F atom adsorbed on the clean Cu(111) surface, surface coverage 1.14 /nm² by r2SCAN+rVV10 -> shortest F_ads–Cu_surf bond distance 2.05 Å